Computed values

With DFT (PBEsol), we obtain for antifluorite Li2Te (Fm-3m) (-1% biaxial strain in the (001) plane) a computed band gap of 2.29 eV.
With HSE06 hybrid DFT, we obtain for NaBaLaI₆ (No. 143) a density of 5.052 g/cm³, a mean distance to the nearest neighbour of 3.373 Å, a lattice constant a of 8.888 Å, a lattice constant c of 5.096 Å and a mean distance from the I site to its first shell of neighbours of 3.724 Å.
With PET-OMAD-S (machine-learned potential), we obtain for hexagonal NbB₂ ((10-10) in-plane biaxial strain of +1.6%) a lowest optical phonon at the zone centre (negative if imaginary) of 375.7 cm⁻¹.
Calculations on Cd₃Zn₂Te₅ (No. 119) with r2SCAN meta-GGA yield a lowest optical phonon at the zone centre (negative if imaginary) of 31.07 cm⁻¹, a mean lattice thermal conductivity at 300 K of 4.752 W/(m K), a lattice thermal conductivity across the c axis at 300 K of 5.358 W/(m K) and a mean lattice thermal conductivity at 300 K with a single isotope of each element of 4.840 W/(m K).
Calculations on Ag₂H₆N₂IBr (No. 6) with HSE06 hybrid DFT yield a computed band gap of 3.32 eV.
With AM05, we obtain for CsNa2Bi (Fm-3m) a shear modulus (Hill average) of 7.90 GPa, a Young's modulus (Hill average) of 20.21 GPa, an elastic constant C11 of 30.37 GPa, an elastic constant C12 of 7.64 GPa, an elastic constant C44 of 6.17 GPa and a Poisson's ratio (Hill average) of 0.279.
Calculations on In₂TeS₄ (No. 12) with PET-MAD-S 1.6+D3(BJ) (machine-learned potential) yield a volume of 25.7 Å³/atom.
With r2SCAN meta-GGA, we obtain for Ag2RuBr6 (Fm-3m) (remark: not the ground state) a formation energy of -0.31 eV/atom.